Calculated properties

formula & space group & system & experiment & method & remark & result \\
\hline
orthorhombic Zn$_{2}$PbO$_{4}$ & Cmmm & - & - & DFT (PBEsol) & - & volume per atom 13 A^3/atom \\
orthorhombic diarsenic pentasulfide (As$_{2}$S$_{5}$) & Fdd2 & - & As2S5 (amorphous): formation enthalpy -146 kJ/mol (298.15 K) & SCAN+rVV10 & - & ΔE$_{f}$ -0.1 eV per atom \\
Cu2HgSiSeS2Te & Cm & -1% uniaxial strain along [100] & - & HSE06 hybrid DFT & - & distance from selenium to the furthest atom in its first coordination sphere 2.603 Å; mean lateral strain ε$_{lat}$ 0.276 % \\
trigonal Ti$_{3}$S$_{2}$Se$_{3}$Te & P3m1 & +5.4% shear deformation between [11$\bar{2}$0] and [1$\bar{1}$00] & - & rVV10 & - & calculated VBM–CBM gap 0.0 eV \\
tetragonal Sc$_{3}$Os$_{2}$Au & P4/mmm & - & - & HSE06 hybrid DFT & - & average DOS within approximately ±0.4 eV of the Fermi level 0.311 states/eV per atom; maximum zone-centre vibrational frequency of the computational cell 338.6 1/cm \\
tetragonal MoCo & P4/mmm & -1% (001) biaxial strain & - & r2SCAN meta-GGA & - & lowest optical phonon frequency at Γ (imaginary shown as negative) 180.8 1/cm \\
rhombohedral MgLa$_{2}$ZrO$_{6}$ & R$\bar{3}$ & keeping the MgLa$_{2}$TiO$_{6}$ lattice & - & MACE-MPA-0 (machine-learned potential) & without LO-TO splitting & maximum zone-center phonon frequency (no LO-TO splitting) 755 1/cm \\
orthorhombic nickel monogermanide & - & -2% (001) biaxial strain & - & LAK & - & average DOS within approximately ±0.2 eV of the Fermi level 0.321 states/eV per atom \\
In2STe2 & Cm & - & - & r2SCAN-L & - & volume per atom 34 A^3/atom \\
orthorhombic HgZnSTe & I2$_{1}$2$_{1}$2$_{1}$ & - & - & DFT-LDA & - & ΔE$_{f}$ -0.4 eV per atom \\
Na3OI & Pm-3m & - & - & DFT (PBEsol) & without LO-TO splitting & maximum zone-center phonon frequency (no LO-TO splitting) 313 1/cm \\
rhombohedral Mg$_{3}$AlGaS$_{6}$ & R3m & - & - & DFT (PBEsol) & doubtful & ε(0) 12 \\
Ga2Al2N3P & Cmm2 & +1% biaxial strain in the (001) plane & - & DFT (PBEsol) & without LO-TO splitting & maximum zone-center phonon frequency (no LO-TO splitting) 590 1/cm \\
tetragonal Ca$_{2}$RhAgN & P4/mmm & - & - & r2SCAN meta-GGA & - & c-axis resistivity scaling figure of merit (ρ$_{0λ}$) 6.747 10⁻¹⁶ Ω m² \\
Ga5Al3TeSe7 & P3m1 & -1.5% biaxial strain in the (0001) plane & - & HISS+SOC & - & calculated VBM–CBM gap 0.7 eV \\
rhombohedral Sr$_{2}$AuAs & R3m & - & - & PBEsol on HSE06 bands with spin–orbit coupling & - & electron mobility averaged over all directions at 300 K 98.70 cm² V⁻¹ s⁻¹; electron mobility in the ab plane at 300 K 109.7 cm² V⁻¹ s⁻¹; electron mobility μ$_{e}$ in the c direction at 300 K 76.75 cm² V⁻¹ s⁻¹ \\
monoclinic Sc$_{4}$TiVCo$_{6}$ & C2/m & - & - & r2SCAN+rVV10 & doubtful & average DOS within approximately ±0.4 eV of the Fermi level 0.423 states/eV per atom; spin polarization near E$_{F}$ 49.64 %; maximum atom-resolved spin moment 1.295 μB \\
MgCdHgTe3 & P3m1 & - & - & HSE06@PBE & - & calculated lowest direct band-gap energy E$_{dir}$ 1.079 eV \\
rhombohedral AgTlSe$_{2}$ & R$\bar{3}$m & biaxially strained by +2.4% in the (11$\bar{2}$0) plane, cell otherwise fixed & unstrained AgTlSe2 (phase not stated): band gap 0.72 eV & r2SCAN meta-GGA & - & calculated VBM–CBM gap 0.0 eV \\
trigonal TaWSiC$_{3}$ & P3m1 & - & - & r2SCAN meta-GGA & without LO-TO splitting & maximum zone-center phonon frequency (no LO-TO splitting) 758 1/cm \\
trigonal SrLaZn$_{2}$Sb$_{2}$ & P$\bar{3}$m1 & - & - & r2SCAN meta-GGA & - & intrinsic resistivity at 300 K 78 micro-ohm cm \\
orthorhombic La$_{2}$CoRhSi$_{6}$ & Amm2 & - & - & HSE06 hybrid DFT & - & calculated VBM–CBM gap 0.0 eV \\
trigonal LaCu$_{2}$InO$_{4}$ & P$\bar{3}$m1 & -1.5% (0001) biaxial strain & - & HISS+SOC & - & calculated VBM–CBM gap 2.6 eV \\
tetragonal MgZnSn$_{2}$As$_{4}$ & I$\bar{4}$ & - & - & r2SCAN meta-GGA & - & orientationally averaged effective hole mass (harmonic average) 0.130 m_0; maximum zone-centre vibrational frequency of the computational cell 305.4 1/cm; mixing energy relative to ZnSnAs$_{2}$ and MgSnAs$_{2}$ in the I$\bar{4}$2d structure 7.649 meV/atom \\